Within DFT (r2SCAN), Pd13Te2 (P-1) is found to have a density of 11.44 g/cm³, an energy above competing phases of 19 meV/atom, a cohesive energy of 4.00 eV/atom and a states at Fermi level of 0.66 per eV per atom.

Zn6TeSe4O5(TeO3) (P21) was studied in r²SCAN+rVV10, where its density equals 5.10 g/cm³, its energy above competing phases equals 79 meV/atom and its cohesive energy equals 3.54 eV/atom.

Within r²SCAN+rVV10, Ta2VBi (Pm) is found to have a density of 12.09 g/cm³, an energy above competing phases of 72 meV/atom, a cohesive energy of 6.02 eV/atom and a states at Fermi level of 0.87 per eV per atom.

Within DFT (r2SCAN), Al2B5 (P-3m1) is found to have a density of 2.92 g/cm³, an energy above competing phases of 28 meV/atom, a cohesive energy of 5.48 eV/atom and a states at Fermi level of 0.13 per eV per atom.

YCuNiS4 (P4122) was studied in r²SCAN+rVV10, where its density equals 4.31 g/cm³, its energy above competing phases equals 145 meV/atom, its cohesive energy equals 4.66 eV/atom and its states at Fermi level equals 0.16 per eV per atom.

Within r²SCAN+rVV10, MgAuInSe2 (P-3m1) is found to have a density of 6.94 g/cm³, an energy above competing phases of 53 meV/atom, a cohesive energy of 3.54 eV/atom and a states at Fermi level of 0.10 per eV per atom.

Within r²SCAN+rVV10, Cu2SnPS4F (P-1) is found to have a density of 3.97 g/cm³, an energy above competing phases of 117 meV/atom and a cohesive energy of 3.79 eV/atom.

ZrNbMoS5 (Cm) was studied in r²SCAN+rVV10, where its density equals 4.89 g/cm³, its energy above competing phases equals 19 meV/atom and its cohesive energy equals 5.64 eV/atom.